Computed values

Within DFT (r2SCAN), LaAu2Si2 [I4/mmm] is found to have an ω_p (E ∥ a) of 4.9 eV and an ω_p (E ∥ c) of 4.9 eV.
Within DFT (r2SCAN), Cu1 S1 Sc1 Se2 Sr1 [No. 63] (temp. 600 K) is found to have an a-axis lattice thermal conductivity of a single 100 nm grain of 1.8 W/m·K, a κ_L along b in a single 100 nm grain of 0.80 W/m·K and a lattice thermal conductivity along the c axis within a single 100 nm grain of 1.3 W/m·K.
Within HSE06+SOC, electrons as charge carriers in Ag1 Se1 Sr1 Te2 Y1 [No. 63] is found to have a Seebeck coefficient α for a doping density of 1e+18/cm³ at room temperature of -422 μV K⁻¹, a Seebeck coefficient α for a doping density of 1e+19/cm³ at room temperature of -230 μV K⁻¹, a Seebeck coefficient α for a doping density of 1e+20/cm³ at room temperature of -82 μV K⁻¹ and a Seebeck coefficient α for a doping density of 1e+21/cm³ at room temperature of -26 μV K⁻¹.
Within r2SCAN+rVV10, Hg2 Te3 Zn1 [No. 9] (temp. 300 K) is found to have a lattice thermal conductivity along the a axis of 0.65 W/m·K, a κ_L along b of 0.50 W/m·K and a c-axis lattice thermal conductivity of 0.65 W/m·K.
Within r2SCAN+SOC, electrons as charge carriers in cubic antiperovskite Ca3PN is found to have a Seebeck coefficient α for a doping density of 1e+18/cm³ at 900 K of -586 μV K⁻¹, a Seebeck coefficient α for a doping density of 1e+19/cm³ at 900 K of -395 μV K⁻¹, a Seebeck coefficient α for a doping density of 1e+20/cm³ at 900 K of -207 μV K⁻¹ and a Seebeck coefficient α for a doping density of 1e+21/cm³ at 900 K of -72 μV K⁻¹.
RbTlF4 [Pbcm] was studied in DFT (r2SCAN) (remark: has imaginary modes; without LO-TO splitting), where its ω_max(Γ) equals 497 cm^-1.
Electrons as charge carriers in gamma-Bi2MoO6 was studied in r2SCAN+SOC, where its Seebeck coefficient α for a doping density of 1e+18/cm³ at 600 K equals -691 μV K⁻¹, its Seebeck coefficient α for a doping density of 1e+19/cm³ at 600 K equals -493 μV K⁻¹, its Seebeck coefficient α for a doping density of 1e+20/cm³ at 600 K equals -298 μV K⁻¹ and its Seebeck coefficient α for a doping density of 1e+21/cm³ at 600 K equals -117 μV K⁻¹.
Cu2 Hf1 S5 Sr2 [No. 12] (temp. 300 K) was studied in DFT (r2SCAN), where its lattice thermal conductivity equals 1.7 W/m·K, its lattice thermal conductivity κ_pure of isotopically pure material equals 1.8 W/m·K, its phonon thermal conductivity for a grain size of 100 nm equals 1.4 W/m·K, its thermal diffusivity due to phonons equals 0.93 mm²/s, its C_V equals 1.87 MJ/(m³ K) and its anharmonic linewidth/frequency (heat-capacity-weighted, %) equals 4.3.
K2SrCdSb2 [Pmc21] was studied in HSE06+SOC, where its Seebeck coefficient S of the undoped material at 600 K equals -361 μV K⁻¹ and its Seebeck coefficient S of the undoped material at 900 K equals -262 μV K⁻¹.
Cs2LiVO4 [Cmc21] was studied in DFT (r2SCAN), where its largest component of the Pockels tensor equals 3.67 pm/V, its largest EO figure of merit n³r equals 18.8 pm/V and its maximum n³r/ε with ε along the applied field equals 2.49 pm/V.
Within DFT (r2SCAN), Tl2BaMo2O8 [R-3m] (remark: has imaginary modes) is found to have a high-frequency relative permittivity of 3.85, a refractive index (RI) of 1.96, a birefringence Δn of 0.006, a reflectance in the transparent region below the gap of 0.106, an electronic polarizability of 27.2 Å³ per formula unit and a highest polar longitudinal optical phonon frequency of 923 cm^-1.
Ga1 P1 S3 Se1 [No. 1] (temp. 600 K) was studied in DFT (r2SCAN), where its a-axis lattice thermal conductivity of a single 100 nm grain equals 1.6 W/m·K, its κ_L along b in a single 100 nm grain equals 1.7 W/m·K and its lattice thermal conductivity along the c axis within a single 100 nm grain equals 1.9 W/m·K.
Electrons in PbSe2 [I4/mcm] was studied in r2SCAN+SOC (remark: The undoped crystal's own electrons and holes change the coefficient by 10 μV/K or more up to 10¹⁹ per cm³ at 300 K, up to 10²⁰ at 600 K and up to 10²⁰ at 900 K, and the second set's often at heavier doping and lower temperature too. Those values hang on the overlap, and on giving electrons and holes the same relaxation time. r2SCAN can close a real gap. HSE06 gives these bands no gap), where its Seebeck coefficient α for a doping density of 1e+18/cm³ at 900 K equals -22 μV K⁻¹, its Seebeck coefficient α for a doping density of 1e+19/cm³ at 900 K equals -28 μV K⁻¹, its Seebeck coefficient α for a doping density of 1e+20/cm³ at 900 K equals -69 μV K⁻¹ and its Seebeck coefficient α for a doping density of 1e+21/cm³ at 900 K equals -52 μV K⁻¹.
Holes in the valence band of F5 In1 Sr1 [No. 15] was studied in r2SCAN+SOC (remark: The holes are so heavy that they may hop rather than move in bands, which the calculation assumes), where its Seebeck coefficient α for a doping density of 1e+18/cm³ at room temperature equals 810 μV K⁻¹, its Seebeck coefficient α for a doping density of 1e+19/cm³ at room temperature equals 612 μV K⁻¹, its Seebeck coefficient α for a doping density of 1e+20/cm³ at room temperature equals 414 μV K⁻¹ and its Seebeck coefficient α for a doping density of 1e+21/cm³ at room temperature equals 224 μV K⁻¹.
Within DFT (r2SCAN), LiNbO3-type magnesium metastannate (temp. 300 K) is found to have an a-axis lattice thermal conductivity of a single 100 nm grain of 8.4 W/m·K, a κ_L along b in a single 100 nm grain of 8.4 W/m·K and a lattice thermal conductivity along the c axis within a single 100 nm grain of 9.8 W/m·K.
Within DFT (r2SCAN), KLi2As [Pmmn] is found to have a square root of the a-axis mean-square displacement of K at 298 K of 0.181 Å, a b-axis RMS displacement of K at 298 K of 0.168 Å, a square root of the c-axis mean-square displacement (MSD) of K at 298 K of 0.152 Å, a square root of the a-axis mean-square displacement of Li at 298 K of 0.123 Å, a b-axis RMS displacement of Li at 298 K of 0.145 Å and a square root of the c-axis mean-square displacement (MSD) of Li at 298 K of 0.160 Å.
CrHfF6 [I4/mmm] was studied in hybrid DFT (HSE06), where its high-frequency relative permittivity equals 2.01, its refractive index (RI) equals 1.42, its birefringence Δn equals 0.001, its reflectance in the transparent region below the gap equals 0.030 and its electronic polarizability equals 8.30 Å³ per formula unit.
Holes in the valence band of zirconium orthogermanate [No. 88] was studied in r2SCAN+SOC, where its Seebeck coefficient α for a doping density of 1e+18/cm³ at 600 K equals 844 μV K⁻¹, its Seebeck coefficient α for a doping density of 1e+19/cm³ at 600 K equals 646 μV K⁻¹, its Seebeck coefficient α for a doping density of 1e+20/cm³ at 600 K equals 447 μV K⁻¹ and its Seebeck coefficient α for a doping density of 1e+21/cm³ at 600 K equals 252 μV K⁻¹.
Within r2SCAN+rVV10, Ca3As2P [P-62m] (at 300 K) is found to have an upper cut-off frequency enclosing 50% of the integrated spectral thermal conductivity κ(ω) of 58 cm^-1 and an upper cut-off frequency enclosing 90% of the integrated spectral thermal conductivity κ(ω) of 150 cm^-1.
Ca3Mn2O7 [Cmc21] was studied in r2SCAN+U and PBEsol+U (remark: signs depend on the cell's orientation), where its piezoelectric modulus d15 equals -0.1 pC/N, its piezoelectric modulus d24 equals -1.8 pC/N, its piezoelectric modulus d31 equals 0.6 pC/N, its piezoelectric modulus d32 equals 1.2 pC/N and its piezoelectric modulus d33 equals -3.0 pC/N.
Within DFT (r2SCAN), K5La4Si4O16F [I-4] (at 600 K) is found to have a lattice thermal conductivity along the a axis of 1.1 W/m·K, a κ_L along b of 1.1 W/m·K and a c-axis lattice thermal conductivity of 1.4 W/m·K.
Within DFT (r2SCAN), Ba1 Cu2 O4 [No. 88] (temp. 300 K) is found to have a median phonon MFP for thermal transport of 50 nm, a median velocity of the phonons responsible for heat conduction of 2.6 km s⁻¹ and a τ_median of heat-conducting phonons of 18 ps.
Ca2 Mo1 O4 [No. 61] was studied in r2SCAN+U, where its mean atomic volume equals 13 Å³/atom.
Within r2SCAN+rVV10, Cu1 Gd2 K1 Se4 [No. 63] is found to have a square root of the a-axis mean-square displacement of Cu at 298 K of 0.122 Å, a b-axis RMS displacement of Cu at 298 K of 0.122 Å, a square root of the c-axis mean-square displacement (MSD) of Cu at 298 K of 0.111 Å, a square root of the a-axis mean-square displacement of Se at 298 K of 0.089 Å, a b-axis RMS displacement of Se at 298 K of 0.100 Å and a square root of the c-axis mean-square displacement (MSD) of Se at 298 K of 0.107 Å.